Computed values

formula  symmetry  method  remark  bulk modulus [GPa]
AlIr2HfSr  No. 119  DFT-PBEsol  -  125
Ti<sub>2</sub>MnFe  No. 123  DFT-r2SCAN  doubtful  39